Computed values

NaAlSnPbO6 (space group R3); DFT (LDA) (remark: doubtful); hole conductivity effective mass (directional harmonic mean): 2.924 m_0
Hf2SeTe3 (space group P-3m1), neutral interstitial Hf, simulation box of 36 atoms; r2SCAN+D3(BJ); maximum displacement of a host atom from its unrelaxed position: 0.171 Å
MoZrO4(110) slab (space group I4_1/amd), film thickness 3.5 Å; DFT (PBEsol); computed band gap: 0.00 eV
Zn5S2Se3 (space group Cm), Fe atom occupying a Zn lattice site (site 3 of 3), on 1 of 15 sublattice sites; r2SCAN+rVV10; M_tot per cell: 4 μB; maximum spin magnetic moment on a single atom: 3.377 μB
SnZnRh4Sc2 (space group R-3m), In atom occupying a Zn lattice site, on 1 of 4 sublattice sites; r2SCAN+rVV10; density of states N(E) averaged over approximately EF ± 0.4 eV: 0.396 states/eV per atom
AuCaSrSi3 (space group Fmmm); DFT (PBEsol); density of states N(E) averaged over approximately EF ± 0.4 eV: 0.239 states/eV per atom
InCu2Mg(110) slab (space group Fm-3m), film thickness 11.1 Å; DFT (r2SCAN); average nearest-neighbour interatomic distance: 2.673 Å; slab thickness d between the centres of the outermost atoms: 9.413 Å; smallest interatomic separation: 2.616 Å
Ru3Nb5 (space group Cmmm); DFT (PBEsol); average volume per atom: 15.8 Å3/atom
LuIn8As9 (space group R3m), far pair; PET-MAD-S 1.6 (machine-learned potential); pair interaction energy E_int (negative values indicate attraction): -0.002 eV
Pd2B (space group Pnnm), P atom occupying a B lattice site, on 1 of 8 sublattice sites; HISS; density of states N(E) averaged over approximately EF ± 0.4 eV: 0.181 states/eV per atom
TiErGe, (001) slab, ~8 Å thick, outermost Er replaced by Gd; DFT (r2SCAN); net spin moment: 2.66 Bohr magnetons per atom
CdSiAs2 (space group P-4m2), neutral Cd vacancy, 32-atom cell, from the pure elements; DFT (PBEsol); ΔEf: 0.66 eV